DFT results

formula	symmetry	method	remark	magnetic moment [μB/atom]
NaTaN2	R3	r²SCAN	-	0.00
CuMg2N2	I4/mmm	r2SCAN+rVV10	-	0.00
calcium hexaboride (CaB6)	Pm-3m	r²SCAN	-	0.00
HfPd4PtPb2	I4/mmm	r²SCAN	-	0.00
Sr6CdZr(BO3)6	R-3	r²SCAN	-	0.00
InTiMo2O6	Amm2	r2SCAN0	-	0.10
CaCoPt4AuSn	Pmmn	r²SCAN	-	0.00
MnScTi2O6	R3	r²SCAN	the magnetic order is undecided	0.00
NaGdI4	P2/c	r²SCAN	-	0.00
TmYBi2	R-3m	r²SCAN	4f moments left out	0.00
Cs4Tl2PbHg8CdS16	F222	r²SCAN	-	0.00
AlGe8	C2/m	r²SCAN	-	0.00